1. tetragonal TiNbCN (P4/mmm), point defect H_i: r²SCAN (remark: in a cell of 16 atoms) Eb of one added H atom -1.88 eV, excess volume of the cell with one added H atom over the pristine cell 3.8 Å3
2. Y6Mg23 (Fm-3m), interstitial H: r²SCAN (remark: in a cell of 29 atoms) Eb of one added H atom 0.83 eV, excess volume of the cell with one added H atom over the pristine cell 0.5 Å3
3. tetragonal NdMg12 (I4/mmm), point defect H_i: r²SCAN (remark: 4f moments left out) Eb of one added H atom 0.06 eV, excess volume of the cell with one added H atom over the pristine cell 1.4 Å3, total magnetic moment of the cell with one extra H atom relative to the pristine cell 0.00 μ_B
4. rhombohedral MgHfAs2 (R-3m), point defect H_i: r²SCAN Eb of one added H atom -1.09 eV, excess volume of the cell with one added H atom over the pristine cell 3.5 Å3, total magnetic moment of the cell with one extra H atom relative to the pristine cell 0.00 μ_B
5. tetragonal ScZr2VN4 (I4/mmm), point defect H_i: r²SCAN Eb of one added H atom -1.82 eV, excess volume of the cell with one added H atom over the pristine cell 3.5 Å3, total magnetic moment of the cell with one extra H atom relative to the pristine cell 0.22 μ_B
6. Co2Be3 (R-3m), interstitial H: r²SCAN (remark: in a cell of 30 atoms) Eb of one added H atom -0.28 eV, excess volume of the cell with one added H atom over the pristine cell 3.7 Å3
7. Ca4Ce4Al4Ge3SiO24 (R3), interstitial H: r2SCAN+U Eb of one added H atom -3.48 eV, excess volume of the cell with one added H atom over the pristine cell 2.8 Å3, total magnetic moment of the cell with one extra H atom relative to the pristine cell -1 μ_B
8. ScNb3Mo2N6 (P-6), interstitial H: r²SCAN Eb of one added H atom -0.96 eV, excess volume of the cell with one added H atom over the pristine cell 2.5 Å3, total magnetic moment of the cell with one extra H atom relative to the pristine cell 0.00 μ_B
9. Zr7N8 (Fmm2), interstitial H: r²SCAN Eb of one added H atom 1.11 eV, excess volume of the cell with one added H atom over the pristine cell -0.5 Å3, total magnetic moment of the cell with one extra H atom relative to the pristine cell 0.00 μ_B
10. tetragonal Sc3V7C8 (I4/m), point defect H_i: r²SCAN Eb of one added H atom 0.91 eV, excess volume of the cell with one added H atom over the pristine cell 0.5 Å3
11. trigonal ScNi2P2 (P-3m1), point defect H_i: r²SCAN Eb of one added H atom -0.67 eV, excess volume of the cell with one added H atom over the pristine cell 3.4 Å3, total magnetic moment of the cell with one extra H atom relative to the pristine cell 0.00 μ_B
12. tetragonal YMg5Si (P4/nmm), point defect H_i: r²SCAN Eb of one added H atom 0.46 eV, excess volume of the cell with one added H atom over the pristine cell -0.4 Å3, total magnetic moment of the cell with one extra H atom relative to the pristine cell 0.00 μ_B
13. orthorhombic BeAl2SnN4 (Pmn2_1), point defect H_i: r²SCAN Eb of one added H atom -2.09 eV, excess volume of the cell with one added H atom over the pristine cell 10.1 Å3, total magnetic moment of the cell with one extra H atom relative to the pristine cell 0.94 μ_B
14. monoclinic ScAlHf3MoN6 (C2), point defect H_i: r²SCAN Eb of one added H atom -1.72 eV, excess volume of the cell with one added H atom over the pristine cell 3.2 Å3, total magnetic moment of the cell with one extra H atom relative to the pristine cell 0.00 μ_B
15. tetragonal Cd2GeSiP4 (I-4), point defect H_i: r²SCAN Eb of one added H atom -1.60 eV, excess volume of the cell with one added H atom over the pristine cell 7.0 Å3, total magnetic moment of the cell with one extra H atom relative to the pristine cell 1 μ_B
16. Y8Bi7Te9 (Cmm2), interstitial H: r2SCAN+rVV10 (remark: sensitive to the k-mesh) Eb of one added H atom -0.84 eV
17. orthorhombic W2ReSi6 (Fmmm), point defect H_i: r²SCAN Eb of one added H atom -2.03 eV, excess volume of the cell with one added H atom over the pristine cell 3.9 Å3
18. cubic Zr8C7 (Fm-3m), point defect H_i: r²SCAN Eb of one added H atom 0.98 eV, excess volume of the cell with one added H atom over the pristine cell -0.6 Å3, total magnetic moment of the cell with one extra H atom relative to the pristine cell 0.00 μ_B
19. B2 IrAl, point defect H_i: r²SCAN Eb of one added H atom -1.67 eV, excess volume of the cell with one added H atom over the pristine cell 4.9 Å3, total magnetic moment of the cell with one extra H atom relative to the pristine cell 0.00 μ_B
20. tetragonal BaMgIn (P4/nmm), point defect H_i: r²SCAN Eb of one added H atom 0.27 eV, excess volume of the cell with one added H atom over the pristine cell 0.2 Å3, total magnetic moment of the cell with one extra H atom relative to the pristine cell 0.00 μ_B
21. cubic Ni6PtGe (Fm-3m), point defect H_i: r²SCAN (remark: in a cell of 8 atoms) Eb of one added H atom -0.08 eV, excess volume of the cell with one added H atom over the pristine cell 1.4 Å3
22. RhB (P-6m2), interstitial H: r²SCAN Eb of one added H atom -1.21 eV, excess volume of the cell with one added H atom over the pristine cell 3.3 Å3, total magnetic moment of the cell with one extra H atom relative to the pristine cell 0.00 μ_B
23. orthorhombic HfNbB4 (Cmcm), point defect H_i: r²SCAN Eb of one added H atom -2.16 eV, excess volume of the cell with one added H atom over the pristine cell 2.7 Å3, total magnetic moment of the cell with one extra H atom relative to the pristine cell 0.00 μ_B
24. orthorhombic Zr2Ti19Al39 (Pmm2), point defect H_i: r²SCAN Eb of one added H atom 0.10 eV, excess volume of the cell with one added H atom over the pristine cell 1.2 Å3, total magnetic moment of the cell with one extra H atom relative to the pristine cell 0.00 μ_B
25. rhombohedral GdAlO3 (R-3c), point defect H_i: r²SCAN Eb of one added H atom -3.47 eV, excess volume of the cell with one added H atom over the pristine cell 4.9 Å3, total magnetic moment of the cell with one extra H atom relative to the pristine cell 1 μ_B
26. cubic Ni6OsZn (Fm-3m), point defect H_i: r²SCAN Eb of one added H atom -0.07 eV, excess volume of the cell with one added H atom over the pristine cell 1.7 Å3, total magnetic moment of the cell with one extra H atom relative to the pristine cell -1.03 μ_B, decrease in total magnetic moment on adding one H atom 1.03 μ_B
27. monoclinic Ti4NbN5 (C2/m), point defect H_i: r²SCAN (remark: in a cell of 20 atoms) Eb of one added H atom -2.23 eV, excess volume of the cell with one added H atom over the pristine cell 4.2 Å3
28. V3Cr3C (Fd-3m), interstitial H: r²SCAN (remark: in a cell of 28 atoms) Eb of one added H atom 0.07 eV, excess volume of the cell with one added H atom over the pristine cell 1.9 Å3
29. Hf2GeSi3 (C2), interstitial H: r²SCAN Eb of one added H atom -0.44 eV, excess volume of the cell with one added H atom over the pristine cell 3.2 Å3, total magnetic moment of the cell with one extra H atom relative to the pristine cell 0.00 μ_B
30. BeAl2SnP4 (I-4), interstitial H: r2SCAN+rVV10 (remark: may include the filling of a band) Eb of one added H atom -1.75 eV
31. orthorhombic HfTi2N3 (Pnma), point defect H_i: r²SCAN Eb of one added H atom -1.96 eV, excess volume of the cell with one added H atom over the pristine cell 3.0 Å3, total magnetic moment of the cell with one extra H atom relative to the pristine cell 0.00 μ_B
32. monoclinic IrPdAs4 (P2_1/c), point defect H_i: r2SCAN+rVV10 Eb of one added H atom -0.29 eV, excess volume of the cell with one added H atom over the pristine cell 2.4 Å3, total magnetic moment of the cell with one extra H atom relative to the pristine cell 0.00 μ_B